With HSE12, we obtain for CoIrPt2Si2 (space group P-4m2) a calculated band gap of 0.00 eV.

Calculations on orthorhombic Rh$_5$Cu$_2$ (space group Immm, No. 71) with HSE12 yield a calculated band gap of 0.00 eV.

With DFT-HSE06, we obtain for monoclinic ordered Al$_{1.5}$Ga$_{0.5}$Te$_5$ (space group Cm, No. 8) a calculated band gap of 1.38 eV.

With DFT-r2SCAN, we obtain for orthorhombic Sc$_2$Ga$_3$AlN$_6$ (space group Cmmm, No. 65) a calculated band gap of 0.91 eV.

Calculations on a 2D form of monoclinic RhTeBr (space group P2$_1$/m, No. 11) (4-layer) with HSE06+D3 yield a calculated band gap of 1.07 eV.

With DFT-HSE06, we obtain for monoclinic SnPb$_5$SeTe$_2$S$_3$ (space group Pm, No. 6) a calculated band gap of 0.73 eV.

With HISS, we obtain for the tetragonal Ru$_2$CoAl$_2$(001) surface (space group I4/mmm, No. 139) (film thickness 7.0 Å) a calculated band gap of 0.00 eV.

With PBEsol+DMFT, we obtain for the orthorhombic TaNiP(100) surface (space group Pnma, No. 62) (film thickness 9.1 Å) a calculated band gap of 0.00 eV.